Computed values

a-SiO2 with 4.1 F/nm², reaction MoOCl4 → MoOCl4* (with its Mo=O added across a bond of the surface's Si, which opens), lateral cell area: 1.45 nm² by r2SCAN+rVV10 (remark: one patch of a glass that a learned potential made; the slab has a lower form) => dTS(Mo–O) of the bond formed in the reaction 1.96 Å, dTS(O–Si) of the bond formed in the reaction 1.68 Å, dTS(O–Si) of the bond cleaved in the reaction 2.47 Å, lower limit of the transition-state imaginary frequency 77 cm-1
bare ruthenium(10-10), reaction MoOCl4 → MoCl4* + O*, lateral cell area: 0.92 nm² by r2SCAN+rVV10 (remark: r2SCAN+rVV10's magnetism here may be an artefact) => dTS(Mo–O) of the bond cleaved in the reaction 2.44 Å, lower limit of the transition-state imaginary frequency 173 cm-1